First-principles data

Crystal & Symmetry & Method & net spin moment [Bohr magnetons per atom] \\
\hline
monoclinic PbBe2(PO4)2 & P21/c, No. 14 & r²SCAN & 0.00 \\